Calculated properties

Formula & Space group & Case & Method & Result \\
\hline
Sn4SiCGe4 & P1 & - & optPBE-vdW & atomic volume 25 A^3/atom \\
TaWSSe3 & P-3m1 & at 8 GPa & rVV10 & bulk modulus K 99 GPa \\
AuAlTeSe & P4mm & - & DFT (PBEsol) & atomic volume 22 A^3/atom \\
MgCd3Zn2Se6 & Cm & - & DFT (PBEsol) & hole effective mass (harmonic mean over directions) 0.253 mₑ \\
CrRePt6 & P4/mmm & - & PET-OMat-S (machine-learned potential) & elastic constant C44 108.7 GPa; νH 0.314; longitudinal sound velocity vl (polycrystalline) 4.112 km s⁻¹; isotropic aggregate VS 2.140 km s⁻¹; elastic Debye temperature θD 287.2 K \\
MnZn & P4/mmm & magnetic configuration: parallel & DFT (PBEsol) & total magnetic moment per atom 1.4 Bohr magnetons per atom \\
In2Ga2PAs3 & Cc & ordered P1 structure with 58% unlike-atom pairs & DFT (PBEsol) & configurational energy (Cmm2 ordering taken as zero) 4.773 meV/atom \\
MgCd3S2Se2 & R3m & - & r2SCAN meta-GGA & hole effective mass (harmonic mean over directions) 0.414 mₑ \\